Computed values

crystal	space group	case	method	remark	electron affinity (EA) [eV]	observed
(001) monoclinic HfO₂ surface	P2₁/c	7.8 Å thin film	HSE03	doubtful: the cells may differ in a second way, such as a distortion that only some of them made, so their differences needn't come from the stated change	2.66	HfO2 (phase not stated): electron affinity = 2.7 eV